Simulation summary

formula; space group; case; method; result; experimental value
NaInTe2; I4/mcm, no. 140; -; HSE06; "theoretical minimum direct band gap 1.53 eV; theoretical band-gap energy (incl. SOC) 1.23 eV"; -
V6RhSi; Pm-3, no. 200; -; r2SCAN+rVV10; magnetic moment 0.00 μB per atom; -
Be2GeSiN4; I-4; -; G0W0@r2SCAN (with r2SCAN's spin-orbit coupling added); "theoretical smallest direct gap from G0W0 with spin-orbit coupling 5.50 eV; theoretical difference between the direct and fundamental band gaps (G0W0+SOC) 0.11 eV"; -
indium β-alumina (InAl11O17); -; -; HSE06; "theoretical minimum direct band gap 4.80 eV; theoretical band-gap energy (incl. SOC) 4.72 eV; crystal density 3.67 g/cm3; energy above the lowest-energy combination of other phases 29 meV/atom"; -
Mo5Se4; I4/m, no. 87; spin-paired calculation; r²SCAN; formation energy per atom -0.28 eV per atom; -
Pd2AsTe; P21/c, no. 14; -; r²SCAN; "crystal density 8.76 g/cm3; energy above the lowest-energy combination of other phases 46 meV/atom; cohesive energy Ec 3.66 eV per atom; electronic density of states at the Fermi level N(EF) 0.48 per eV per atom"; -
AgMgGaSe3; Cc, no. 9; -; DD-RSH-CAM with spin-orbit coupling; theoretical VBM–CBM gap 2.42 eV; -
SrCa2CdO4; Cmmm, no. 65; -; r²SCAN; "crystal density 4.97 g/cm3; energy above the lowest-energy combination of other phases 32 meV/atom"; -
CaGe2O3; Pnma, no. 62; -; r2SCAN+rVV10; formation energy per atom -1.96 eV per atom; -
Ta4BTe8; Pbam, no. 55; -; r2SCAN+rVV10; "shear modulus 29 GPa; Young modulus 65 GPa"; -
antifluorite dimagnesium germanide; Fm-3m, no. 225; -; r²SCAN; optical dielectric constant calculated with r2SCAN 12.95; electronic permittivity = 13.9
Y2CS; R-3m, no. 166; -; Boltzmann equation in r2SCAN; "coherence fraction κC/(κP + κC) at room temperature from r2SCAN BTE calculations 1.00 %; κL,max/κL,min at room temperature (r2SCAN, BTE) 1.33; minimum principal component of κph(300 K) from the BTE at the r²SCAN level 9.97 W/mK; mean relative phonon linewidth at room temperature (BTE, r2SCAN) 1.45 %; r²SCAN-calculated mean κph at room temperature 12.2 W/mK"; -
Sc2BiTe; R-3m, no. 166; -; r2SCAN+rVV10; magnetic moment 0.00 μB per atom; -
Mg2HgS3; Fdd2, no. 43; -; r²SCAN; "shear modulus 19 GPa; Young modulus 51 GPa"; -
spinel CuCr2Te4; -; -; r²SCAN; "shear modulus 23 GPa; Young modulus 61 GPa"; -
CuGaGeS4; I-4; -; r²SCAN; average volume per atom 20.2 Å3/atom; -